Relaxed structures from a DFT study of the ligand transfer F* + SOCl2 → Cl* + SOFCl, which hands Cl to a top Sc atom (originally bonded to 5 F) on ScF3(100) at its fivefold site

They can include metastable forms and reference structures, such as a clean host or a free molecule. Learned potentials proposed many of the starting structures, and made any amorphous part.

A slab (Cl2F90OSSc30), relaxed in r2SCAN+rVV10 with the first 35 atoms held:
124
Lattice="12.7155 0 0 0 12.7155 0 0 0 27.5" pbc="T T F"
F 8.837 1.39 6.002
F 1.21 3.934 6.002
F 6.298 6.477 6
F 11.379 9.02 6.001
F 3.749 11.561 6.002
Sc 8.912 1.263 7.825
Sc 1.282 3.806 7.824
Sc 6.368 6.349 7.822
Sc 11.455 8.892 7.823
Sc 3.825 11.435 7.824
F 10.866 0.598 7.906
F 0.639 1.844 7.917
F 3.237 3.141 7.907
F 5.725 4.387 7.915
F 8.323 5.684 7.906
F 10.812 6.931 7.918
F 0.694 8.227 7.902
F 3.183 9.474 7.919
F 5.78 10.771 7.904
F 8.268 12.017 7.918
F 4.487 0.663 8.087
F 6.963 1.904 8.101
F 9.573 3.205 8.089
F 12.049 4.447 8.099
F 1.943 5.748 8.091
F 4.419 6.989 8.096
F 7.029 8.292 8.088
F 9.506 9.533 8.1
F 12.117 10.835 8.087
F 1.877 12.076 8.102
Sc 0.005 0.001 8.293
Sc 5.091 2.544 8.293
Sc 10.177 5.087 8.293
Sc 2.548 7.63 8.292
Sc 7.634 10.173 8.293
F 8.982 1.138 9.988
F 1.342 3.7 9.974
F 6.421 6.219 9.974
F 11.522 8.79 9.965
F 3.907 11.32 9.977
F 12.62 0.131 10.207
F 5.005 2.691 10.206
F 10.102 5.227 10.205
F 2.478 7.758 10.209
F 7.552 10.335 10.206
Sc 1.28 3.803 11.927
Sc 6.368 6.352 11.927
F 6.965 8.277 11.925
Sc 11.449 8.887 11.916
Sc 3.819 11.438 11.929
F 1.894 12.035 11.93
F 4.421 0.647 12.015
Sc 8.908 1.26 11.959
F 6.971 1.865 11.96
F 9.526 3.191 11.975
F 12.074 4.413 12.001
F 1.88 5.731 12.021
F 4.439 6.951 12.009
F 9.522 9.498 11.992
F 12.053 10.813 12.025
F 0.678 1.891 12.184
F 3.19 3.211 12.194
F 5.767 4.446 12.226
F 8.275 5.749 12.212
F 10.851 6.978 12.161
F 0.647 8.295 12.198
F 3.224 9.525 12.204
F 5.726 10.84 12.232
F 8.306 12.055 12.242
F 10.825 0.65 12.252
Sc 5.097 2.538 12.267
Sc 10.18 5.073 12.267
Sc 2.55 7.621 12.271
Sc 7.629 10.158 12.261
Sc 0.012 12.702 12.263
F 8.782 1.485 13.973
F 1.205 3.902 14.001
F 6.322 6.563 13.999
F 11.364 8.973 13.978
F 3.684 11.586 14.005
F 5.109 2.451 14.222
F 10.263 5.023 14.223
F 2.603 7.515 14.228
F 7.614 9.89 14.207
F 0.237 12.564 14.211
F 10.821 0.604 15.741
F 8.258 12.054 15.74
Sc 8.914 1.235 15.923
Sc 1.28 3.804 15.916
Sc 6.373 6.395 15.913
Sc 11.435 8.873 15.889
Sc 3.778 11.465 15.921
F 5.757 4.516 16.124
F 8.24 5.751 16.112
F 0.592 8.239 16.111
F 3.173 9.579 16.112
F 0.68 1.919 16.2
F 7.029 1.864 16.195
F 9.56 3.117 16.176
F 3.15 3.183 16.151
F 10.842 7.006 16.182
F 9.575 9.484 16.23
F 12.089 10.719 16.22
F 5.648 10.8 16.177
F 4.426 0.589 16.271
F 12.147 4.41 16.302
F 1.913 5.654 16.279
F 4.508 6.986 16.275
Sc 7.634 10.201 16.307
Sc 12.676 12.698 16.311
Sc 5.119 2.548 16.361
Sc 10.176 5.046 16.369
Sc 2.546 7.621 16.367
F 6.982 8.231 16.428
F 1.938 12.052 16.434
O 9.11 0.851 18.029
F 12.182 0.07 18.102
F 7.845 10.648 18.098
F 5.087 2.629 18.195
F 10.089 5.102 18.202
F 2.494 7.744 18.196
S 9.451 0.187 19.29
Cl 7.717 0.198 20.373
Cl 10.491 1.588 20.356

A slab (Cl2F90OSSc30), relaxed in r2SCAN+rVV10 with the first 35 atoms held:
124
Lattice="12.7155 0 0 0 12.7155 0 0 0 27.5" pbc="T T F"
F 8.837 1.39 6.002
F 1.21 3.934 6.002
F 6.298 6.477 6
F 11.379 9.02 6.001
F 3.749 11.561 6.002
Sc 8.912 1.263 7.825
Sc 1.282 3.806 7.824
Sc 6.368 6.349 7.822
Sc 11.455 8.892 7.823
Sc 3.825 11.435 7.824
F 10.866 0.598 7.906
F 0.639 1.844 7.917
F 3.237 3.141 7.907
F 5.725 4.387 7.915
F 8.323 5.684 7.906
F 10.812 6.931 7.918
F 0.694 8.227 7.902
F 3.183 9.474 7.919
F 5.78 10.771 7.904
F 8.268 12.017 7.918
F 4.487 0.663 8.087
F 6.963 1.904 8.101
F 9.573 3.205 8.089
F 12.049 4.447 8.099
F 1.943 5.748 8.091
F 4.419 6.989 8.096
F 7.029 8.292 8.088
F 9.506 9.533 8.1
F 12.117 10.835 8.087
F 1.877 12.076 8.102
Sc 0.005 0.001 8.293
Sc 5.091 2.544 8.293
Sc 10.177 5.087 8.293
Sc 2.548 7.63 8.292
Sc 7.634 10.173 8.293
F 8.96 1.203 9.987
F 1.315 3.711 9.977
F 6.435 6.23 9.969
F 11.535 8.823 9.974
F 3.892 11.322 9.974
F 12.667 0.108 10.21
F 5.054 2.681 10.208
F 10.086 5.16 10.211
F 2.457 7.768 10.208
F 7.542 10.273 10.205
Sc 1.276 3.81 11.932
Sc 6.361 6.353 11.92
Sc 11.452 8.895 11.93
Sc 3.826 11.44 11.926
F 4.432 0.651 11.99
Sc 8.912 1.261 11.96
F 12.064 4.401 12.042
F 1.864 5.741 12.025
F 4.432 6.952 11.967
F 6.969 8.274 11.998
F 9.527 9.498 12.005
F 1.902 12.038 11.991
F 6.98 1.881 12.076
F 3.191 3.226 12.124
F 9.508 3.198 12.121
F 10.857 6.981 12.072
F 12.055 10.815 12.071
F 8.301 12.053 12.114
F 10.841 0.672 12.154
F 0.69 1.897 12.201
F 5.766 4.445 12.217
F 8.271 5.758 12.222
F 0.649 8.307 12.231
F 3.225 9.529 12.206
F 5.729 10.836 12.216
Sc 5.087 2.543 12.266
Sc 10.178 5.091 12.272
Sc 2.55 7.627 12.269
Sc 7.635 10.165 12.27
Sc 0.014 12.711 12.276
F 8.891 1.208 13.983
F 1.281 3.902 14.017
F 6.257 6.525 13.983
F 11.319 8.896 14.01
F 3.745 11.605 13.996
F 4.942 2.482 14.224
F 10.329 5.228 14.225
F 2.645 7.513 14.225
F 7.677 10.053 14.227
F 0.109 12.596 14.23
F 9.577 3.175 15.825
Sc 8.911 1.281 15.947
F 7.005 1.912 15.918
Sc 1.287 3.807 15.936
Sc 6.354 6.385 15.891
Sc 11.428 8.871 15.928
Sc 3.808 11.463 15.908
F 10.801 0.622 16.051
F 0.674 1.93 16.134
F 5.723 4.509 16.089
F 8.232 5.756 16.086
F 0.594 8.238 16.061
F 3.202 9.579 16.115
F 5.671 10.821 16.13
F 8.274 12.102 16.104
F 4.43 0.596 16.329
Sc 5.122 2.544 16.337
F 3.142 3.187 16.349
F 12.151 4.432 16.332
Sc 10.168 5.048 16.329
F 1.918 5.664 16.265
F 4.507 6.979 16.322
F 6.981 8.221 16.291
F 9.577 9.493 16.283
F 12.08 10.713 16.275
F 1.958 12.045 16.318
F 10.838 7.016 16.396
Sc 2.547 7.631 16.362
Sc 7.631 10.19 16.375
Sc 12.705 12.696 16.371
O 8.839 1.595 18.08
F 5.525 2.599 18.148
F 9.844 4.687 18.124
F 12.621 0.109 18.199
F 2.432 7.746 18.188
F 7.561 10.295 18.207
S 8.387 2.336 19.265
Cl 7.309 0.972 20.338
Cl 10.034 2.458 20.465

A slab (Cl2F90OSSc30), relaxed in r2SCAN+rVV10 with the first 35 atoms held:
124
Lattice="12.7155 0 0 0 12.7155 0 0 0 27.5" pbc="T T F"
F 8.837 1.39 6.002
F 1.21 3.934 6.002
F 6.298 6.477 6
F 11.379 9.02 6.001
F 3.749 11.561 6.002
Sc 8.912 1.263 7.825
Sc 1.282 3.806 7.824
Sc 6.368 6.349 7.822
Sc 11.455 8.892 7.823
Sc 3.825 11.435 7.824
F 10.866 0.598 7.906
F 0.639 1.844 7.917
F 3.237 3.141 7.907
F 5.725 4.387 7.915
F 8.323 5.684 7.906
F 10.812 6.931 7.918
F 0.694 8.227 7.902
F 3.183 9.474 7.919
F 5.78 10.771 7.904
F 8.268 12.017 7.918
F 4.487 0.663 8.087
F 6.963 1.904 8.101
F 9.573 3.205 8.089
F 12.049 4.447 8.099
F 1.943 5.748 8.091
F 4.419 6.989 8.096
F 7.029 8.292 8.088
F 9.506 9.533 8.1
F 12.117 10.835 8.087
F 1.877 12.076 8.102
Sc 0.005 0.001 8.293
Sc 5.091 2.544 8.293
Sc 10.177 5.087 8.293
Sc 2.548 7.63 8.292
Sc 7.634 10.173 8.293
F 8.928 1.149 9.989
F 1.298 3.707 9.975
F 6.412 6.217 9.973
F 11.519 8.775 9.972
F 3.897 11.32 9.969
F 12.672 0.135 10.205
F 5.079 2.676 10.209
F 10.129 5.238 10.209
F 2.471 7.759 10.209
F 7.553 10.335 10.206
F 9.519 3.196 11.948
Sc 1.272 3.803 11.931
Sc 6.36 6.353 11.926
F 6.97 8.272 11.929
Sc 11.444 8.889 11.925
Sc 3.82 11.436 11.92
F 4.446 0.641 11.996
Sc 8.91 1.262 11.961
F 1.88 5.73 12.016
F 4.435 6.961 12.011
F 9.525 9.515 11.979
F 12.077 10.804 11.997
F 1.903 12.058 11.975
F 10.823 0.627 12.137
F 6.979 1.881 12.113
F 3.183 3.197 12.079
F 12.073 4.424 12.064
F 0.659 1.9 12.217
F 5.751 4.448 12.231
F 8.265 5.742 12.199
F 10.831 6.986 12.204
F 0.634 8.277 12.215
F 3.204 9.529 12.194
F 5.72 10.819 12.223
Sc 5.081 2.542 12.265
Sc 10.169 5.074 12.271
Sc 2.542 7.622 12.272
Sc 7.629 10.158 12.263
F 8.281 12.066 12.252
Sc 0.007 12.701 12.268
F 9.012 1.45 13.98
F 1.335 3.899 14.012
F 6.318 6.542 14.001
F 11.35 9.038 13.994
F 3.711 11.589 13.982
F 4.884 2.517 14.22
F 10.215 4.984 14.23
F 2.6 7.526 14.229
F 7.649 9.879 14.204
F 0.078 12.567 14.222
F 6.981 1.902 15.816
F 8.275 12.049 15.751
Sc 8.881 1.245 15.932
Sc 1.297 3.8 15.931
Sc 6.364 6.392 15.915
Sc 11.426 8.893 15.906
Sc 3.794 11.454 15.892
F 10.777 0.61 16.073
F 0.683 1.92 16.093
F 8.223 5.73 16.135
F 10.833 7.01 16.123
F 0.584 8.255 16.115
F 3.187 9.575 16.127
F 5.661 10.795 16.067
F 5.717 4.515 16.156
F 4.426 0.587 16.277
Sc 5.121 2.536 16.32
F 9.51 3.128 16.262
F 12.15 4.401 16.276
F 1.913 5.661 16.266
F 4.503 6.989 16.275
F 9.57 9.484 16.314
Sc 7.63 10.199 16.315
F 12.066 10.73 16.306
F 1.948 12.041 16.303
F 3.147 3.184 16.39
Sc 10.175 5.053 16.367
Sc 2.538 7.627 16.368
F 6.983 8.22 16.409
Sc 12.697 12.702 16.367
O 8.482 0.972 18.031
F 5.558 2.413 18.128
F 7.591 10.64 18.109
F 12.649 0.135 18.195
F 10.119 5.188 18.2
F 2.485 7.717 18.199
S 7.825 1.162 19.327
Cl 8.237 3.092 19.849
Cl 9.038 0.183 20.656

A slab (Cl2F90OSSc30), relaxed in r2SCAN+rVV10 with the first 35 atoms held:
124
Lattice="12.7155 0 0 0 12.7155 0 0 0 27.5" pbc="T T F"
F 8.837 1.39 6.002
F 1.21 3.934 6.002
F 6.298 6.477 6
F 11.379 9.02 6.001
F 3.749 11.561 6.002
Sc 8.912 1.263 7.825
Sc 1.282 3.806 7.824
Sc 6.368 6.349 7.822
Sc 11.455 8.892 7.823
Sc 3.825 11.435 7.824
F 10.866 0.598 7.906
F 0.639 1.844 7.917
F 3.237 3.141 7.907
F 5.725 4.387 7.915
F 8.323 5.684 7.906
F 10.812 6.931 7.918
F 0.694 8.227 7.902
F 3.183 9.474 7.919
F 5.78 10.771 7.904
F 8.268 12.017 7.918
F 4.487 0.663 8.087
F 6.963 1.904 8.101
F 9.573 3.205 8.089
F 12.049 4.447 8.099
F 1.943 5.748 8.091
F 4.419 6.989 8.096
F 7.029 8.292 8.088
F 9.506 9.533 8.1
F 12.117 10.835 8.087
F 1.877 12.076 8.102
Sc 0.005 0.001 8.293
Sc 5.091 2.544 8.293
Sc 10.177 5.087 8.293
Sc 2.548 7.63 8.292
Sc 7.634 10.173 8.293
F 8.984 1.145 9.993
F 1.345 3.694 9.973
F 6.422 6.223 9.973
F 11.516 8.793 9.967
F 3.904 11.318 9.976
F 12.618 0.137 10.207
F 4.999 2.691 10.205
F 10.097 5.219 10.206
F 2.483 7.76 10.208
F 7.555 10.324 10.207
Sc 1.28 3.804 11.925
Sc 6.368 6.348 11.926
F 6.969 8.275 11.943
Sc 11.45 8.889 11.918
Sc 3.816 11.437 11.929
F 1.893 12.038 11.927
F 4.422 0.644 12.008
Sc 8.906 1.261 11.966
F 6.972 1.869 11.956
F 9.527 3.19 12.004
F 12.073 4.417 11.989
F 1.885 5.73 12.011
F 4.441 6.955 12.009
F 9.523 9.501 12.012
F 12.053 10.815 12.016
F 0.675 1.893 12.191
F 3.187 3.207 12.204
F 5.762 4.444 12.217
F 8.275 5.747 12.208
F 10.848 6.982 12.16
F 0.648 8.293 12.188
F 3.22 9.525 12.206
F 5.724 10.837 12.227
F 8.302 12.054 12.228
F 10.823 0.65 12.256
Sc 5.096 2.535 12.265
Sc 10.181 5.076 12.269
Sc 2.551 7.62 12.271
Sc 7.627 10.159 12.26
Sc 0.01 12.704 12.26
F 8.765 1.446 13.987
F 1.19 3.924 13.994
F 6.318 6.538 13.997
F 11.394 8.977 13.983
F 3.68 11.587 14.005
F 5.127 2.43 14.217
F 10.269 5.043 14.225
F 2.598 7.51 14.228
F 7.606 9.93 14.216
F 0.231 12.549 14.208
F 10.822 0.603 15.736
F 8.261 12.047 15.826
Sc 8.917 1.239 15.944
Sc 1.281 3.807 15.907
Sc 6.368 6.378 15.91
Sc 11.436 8.88 15.896
Sc 3.78 11.458 15.92
F 3.152 3.18 16.101
F 5.764 4.497 16.104
F 8.239 5.751 16.129
F 0.594 8.251 16.112
F 3.181 9.572 16.106
F 5.659 10.795 16.138
F 0.686 1.917 16.168
F 7.03 1.857 16.225
F 9.558 3.126 16.158
F 10.842 7.016 16.194
F 9.558 9.486 16.168
F 4.426 0.58 16.277
F 12.146 4.405 16.299
F 1.908 5.653 16.288
F 4.505 6.968 16.276
Sc 7.627 10.185 16.3
F 12.074 10.728 16.255
Sc 12.68 12.703 16.3
Sc 5.113 2.538 16.358
Sc 10.18 5.053 16.372
Sc 2.547 7.618 16.37
F 6.973 8.231 16.359
F 1.935 12.044 16.421
F 12.202 0.14 18.096
O 9.188 0.93 18.053
F 5.028 2.666 18.183
F 10.114 5.093 18.205
F 2.492 7.753 18.195
Cl 7.821 10.545 18.61
S 9.761 0.538 19.334
Cl 10.73 2.202 20.002
F 8.53 0.655 20.322

A slab (Cl2F90OSSc30), relaxed in r2SCAN+rVV10 with the first 35 atoms held:
124
Lattice="12.7155 0 0 0 12.7155 0 0 0 27.5" pbc="T T F"
F 8.837 1.39 6.002
F 1.21 3.934 6.002
F 6.298 6.477 6
F 11.379 9.02 6.001
F 3.749 11.561 6.002
Sc 8.912 1.263 7.825
Sc 1.282 3.806 7.824
Sc 6.368 6.349 7.822
Sc 11.455 8.892 7.823
Sc 3.825 11.435 7.824
F 10.866 0.598 7.906
F 0.639 1.844 7.917
F 3.237 3.141 7.907
F 5.725 4.387 7.915
F 8.323 5.684 7.906
F 10.812 6.931 7.918
F 0.694 8.227 7.902
F 3.183 9.474 7.919
F 5.78 10.771 7.904
F 8.268 12.017 7.918
F 4.487 0.663 8.087
F 6.963 1.904 8.101
F 9.573 3.205 8.089
F 12.049 4.447 8.099
F 1.943 5.748 8.091
F 4.419 6.989 8.096
F 7.029 8.292 8.088
F 9.506 9.533 8.1
F 12.117 10.835 8.087
F 1.877 12.076 8.102
Sc 0.005 0.001 8.293
Sc 5.091 2.544 8.293
Sc 10.177 5.087 8.293
Sc 2.548 7.63 8.292
Sc 7.634 10.173 8.293
F 8.953 1.142 9.986
F 1.344 3.698 9.977
F 6.416 6.198 9.998
F 11.515 8.776 9.977
F 3.895 11.312 9.979
F 12.661 0.117 10.209
F 5.034 2.72 10.205
F 10.094 5.264 10.202
F 2.469 7.771 10.208
F 7.547 10.378 10.192
F 6.98 8.287 11.815
F 4.429 0.656 11.942
F 9.516 3.195 11.906
Sc 1.271 3.807 11.931
Sc 11.451 8.878 11.929
Sc 3.827 11.448 11.931
Sc 8.907 1.263 11.958
F 6.972 1.87 12.035
F 12.069 4.419 11.956
F 1.88 5.734 12.029
Sc 6.37 6.365 11.969
F 4.433 6.959 11.999
F 9.53 9.512 11.982
F 12.065 10.799 12.025
F 1.904 12.044 12.005
F 10.822 0.639 12.187
F 0.671 1.893 12.204
F 3.181 3.214 12.179
F 10.841 6.972 12.207
F 0.643 8.288 12.205
F 3.22 9.54 12.217
Sc 7.632 10.154 12.209
F 5.735 10.837 12.236
F 8.297 12.055 12.202
Sc 5.088 2.549 12.253
F 5.759 4.452 12.281
Sc 10.174 5.061 12.253
F 8.278 5.744 12.257
Sc 2.553 7.628 12.268
Sc 0.005 12.7 12.269
F 8.926 1.534 13.978
F 1.177 3.928 14.015
F 6.317 6.707 14.003
F 11.34 8.967 14.008
F 3.79 11.644 14.011
F 7.594 9.686 14.141
F 4.984 2.353 14.202
F 10.351 4.86 14.204
F 2.58 7.557 14.225
F 0.089 12.559 14.22
F 8.246 11.967 15.027
F 5.733 4.53 15.777
F 8.28 5.733 15.77
Sc 8.819 1.042 15.887
Sc 1.235 3.808 15.932
Sc 11.428 8.818 15.917
Sc 3.822 11.511 15.925
F 10.733 0.482 16.024
Sc 6.412 6.439 15.96
F 6.969 1.782 16.061
F 0.623 1.917 16.101
F 0.59 8.226 16.115
F 3.236 9.617 16.144
Sc 7.695 10.305 16.056
F 5.735 10.862 16.128
F 3.11 3.183 16.238
F 10.811 6.941 16.199
F 4.514 7.026 16.215
Sc 5.116 2.625 16.278
F 9.481 2.954 16.261
Sc 10.09 4.932 16.295
F 1.886 5.666 16.257
F 9.559 9.514 16.261
F 12.074 10.667 16.29
F 1.956 12.053 16.276
Sc 12.682 12.663 16.35
F 4.424 0.635 16.412
F 12.094 4.38 16.416
Sc 2.572 7.635 16.353
F 7.041 8.371 16.399
Cl 8.237 12.038 17.824
F 5.428 3.044 18.067
F 9.602 5.084 18.086
O 6.59 5.977 18.08
F 12.639 0.088 18.176
F 2.506 7.734 18.184
S 6.989 5.089 19.167
F 5.675 4.981 20.037
Cl 7.991 6.294 20.488
